Calculated properties

Task: estimate the r2SCAN+rVV10 result for MnPSe₄ (C2/m, no. 12) (at 300 K).
Answer: frequency below which heat is carried (50%) 55 cm-1 and frequency below which heat is carried (90%) 123 cm-1

Task: estimate the DFT-r2SCAN result for MnFeOTe (P2₁/m, no. 11) (at 300 K).
Answer: frequency below which heat is carried (50%) 37 cm-1 and frequency below which heat is carried (90%) 178 cm-1

Q: What does DFT-r2SCAN give for Cu2FeGeS4 (I-42m) (at 300 K)?
A: The frequency below which heat is carried (50%) is 42 cm-1 and the frequency below which heat is carried (90%) is 75 cm-1.

Q: What does DFT-r2SCAN give for CuHg₂GaS₄ (I4̄, no. 82) (at 300 K)?
A: The frequency below which heat is carried (50%) is 21 cm-1 and the frequency below which heat is carried (90%) is 95 cm-1.

Task: estimate the DFT-r2SCAN result for Li₂W₂O₇ (lithium ditungstate) (P1̄, no. 2) (at 300 K).
Answer: frequency below which heat is carried (50%) 41 cm-1 and frequency below which heat is carried (90%) 95 cm-1

Q: What does DFT-r2SCAN give for cubic hafnium(IV) nitride (I4̄3d, no. 220) (at 300 K)?
A: The frequency below which heat is carried (50%) is 92 cm-1 and the frequency below which heat is carried (90%) is 215 cm-1.

Q: What does r2SCAN+rVV10 give for ordered Hg₀.₂Cd₀.₈Se (R3m, no. 160) (at 300 K)?
A: The frequency below which heat is carried (50%) is 38 cm-1 and the frequency below which heat is carried (90%) is 93 cm-1.

Q: What does DFT-r2SCAN give for Ru2O5 (C2/m) (at 600 K)?
A: The frequency below which heat is carried (50%) is 75 cm-1 and the frequency below which heat is carried (90%) is 216 cm-1.

Task: estimate the r2SCAN+rVV10 result for BiInTe (Pnma, no. 62) (at 600 K).
Answer: frequency below which heat is carried (50%) 23 cm-1 and frequency below which heat is carried (90%) 48 cm-1

Task: estimate the DFT-r2SCAN result for BaAuO₂ (C2/m, no. 12) (at 300 K).
Answer: frequency below which heat is carried (50%) 50 cm-1 and frequency below which heat is carried (90%) 158 cm-1

Q: What does r2SCAN+rVV10 give for orthorhombic silicon diarsenide (at 600 K)?
A: The frequency below which heat is carried (50%) is 64 cm-1 and the frequency below which heat is carried (90%) is 126 cm-1.

Task: estimate the DFT-r2SCAN result for La₄Al₂O₉ (P2₁/c, no. 14) (at 300 K).
Answer: frequency below which heat is carried (50%) 42 cm-1 and frequency below which heat is carried (90%) 146 cm-1